{"formula": "TiW4Cr", "sg": "C2/m", "xc": "DFT (r2SCAN)", "DOS at E_F with SOC [per eV per atom]": 0.49, "spin-orbit-corrected cohesive energy E_coh [eV atom⁻¹]": 6.39}
{"formula": "monoclinic Yb4O4Se3", "sg": "C2/m", "xc": "DFT (r2SCAN)", "DOS at E_F with SOC [per eV per atom]": 1.08}
{"formula": "tetragonal Pt2PdGa", "sg": "P4/mmm", "xc": "DFT (r2SCAN)", "DOS at E_F with SOC [per eV per atom]": 0.71}
{"formula": "Hf3CrPt12", "sg": "P4/mmm", "xc": "DFT (r2SCAN)", "DOS at E_F with SOC [per eV per atom]": 0.53, "spin-orbit-corrected cohesive energy E_coh [eV atom⁻¹]": 6.13}
{"formula": "orthorhombic Pd4SbP", "sg": "Cmc21", "xc": "DFT (r2SCAN)", "DOS at E_F with SOC [per eV per atom]": 0.31}
{"formula": "cubic MgRhIrSi", "sg": "F-43m", "xc": "DFT (r2SCAN)", "DOS at E_F with SOC [per eV per atom]": 0.33, "spin-orbit-corrected cohesive energy E_coh [eV atom⁻¹]": 5.18}
{"formula": "monoclinic V4Rh3Pt2", "sg": "C2/m", "xc": "DFT (r2SCAN)", "DOS at E_F with SOC [per eV per atom]": 0.78, "spin-orbit-corrected cohesive energy E_coh [eV atom⁻¹]": 5.44}
{"formula": "hexagonal TiTaGaC", "sg": "P63mc", "xc": "DFT (r2SCAN)", "DOS at E_F with SOC [per eV per atom]": 0.28}
{"formula": "tetragonal Ti8PdSi2Sb4", "sg": "I-42m", "xc": "DFT (r2SCAN)", "DOS at E_F with SOC [per eV per atom]": 0.79}
{"formula": "orthorhombic EuI3", "sg": "Cmcm", "xc": "r2SCAN+rVV10", "DOS at E_F with SOC [per eV per atom]": 1.23}
{"formula": "monoclinic U3Pt4Ga2", "sg": "C2/m", "xc": "DFT (r2SCAN)", "DOS at E_F with SOC [per eV per atom]": 0.74}
{"formula": "orthorhombic BiCu2S3", "sg": "Fdd2", "xc": "DFT (r2SCAN)", "DOS at E_F with SOC [per eV per atom]": 0.67}
{"formula": "trigonal PdSb2O6", "sg": "P321", "xc": "DFT (r2SCAN)", "DOS at E_F with SOC [per eV per atom]": 0.15}
{"formula": "orthorhombic Ti11Pt4Zn9", "sg": "Cmmm", "xc": "DFT (r2SCAN)", "DOS at E_F with SOC [per eV per atom]": 0.44, "spin-orbit-corrected cohesive energy E_coh [eV atom⁻¹]": 4.03}
{"formula": "orthorhombic Hf2NbC3", "sg": "Immm", "xc": "DFT (r2SCAN)", "DOS at E_F with SOC [per eV per atom]": 0.25, "spin-orbit-corrected cohesive energy E_coh [eV atom⁻¹]": 7.82}
{"formula": "rhombohedral Ca3Pt8As", "sg": "R3m", "xc": "DFT (r2SCAN)", "DOS at E_F with SOC [per eV per atom]": 0.46}
{"formula": "In6SnBi2", "sg": "Amm2", "xc": "r2SCAN+rVV10", "DOS at E_F with SOC [per eV per atom]": 0.43}
{"formula": "Cu5Au", "sg": "Cm", "xc": "DFT (r2SCAN)", "DOS at E_F with SOC [per eV per atom]": 0.30}
{"formula": "monoclinic Sc2PdSn", "sg": "P21/m", "xc": "DFT (r2SCAN)", "DOS at E_F with SOC [per eV per atom]": 0.29}
{"formula": "Ba2CuAu3Bi4", "sg": "P-4m2", "xc": "r2SCAN+rVV10", "DOS at E_F with SOC [per eV per atom]": 0.29}
{"formula": "tetragonal La2TiIr3Si4", "sg": "P-4m2", "xc": "DFT (r2SCAN)", "DOS at E_F with SOC [per eV per atom]": 0.65, "spin-orbit-corrected cohesive energy E_coh [eV atom⁻¹]": 6.00}
{"formula": "SrIr2Ga9", "sg": "P6/mmm", "xc": "DFT (r2SCAN)", "DOS at E_F with SOC [per eV per atom]": 0.14}
{"formula": "ZrNbTe4", "sg": "C2/m", "xc": "r2SCAN+rVV10", "DOS at E_F with SOC [per eV per atom]": 0.55}
{"formula": "TiW", "sg": "P21/m", "xc": "DFT (r2SCAN)", "DOS at E_F with SOC [per eV per atom]": 1.31, "spin-orbit-corrected cohesive energy E_coh [eV atom⁻¹]": 6.09}